DFT results

| formula | symmetry | case | functional | E_vac − E_CBM [eV] |
|---|---|---|---|---|
| Zn2Cd3S3Te2 | No. 8 | (010) surface plane, t_film = 6.3 Å | HISS | 3.40 |
| Ga2BN3 | No. 44 | (100) surface plane, t_film = 4.4 Å | r2SCAN | 4.10 |
| CdTl2GeS4 | No. 121 | (100) surface plane, t_film = 3.8 Å | PBEsol | 4.59 |
| In2SiS2Se | No. 2 | atomically thin sheet, 1L nanosheet | HSE06 | 2.69 |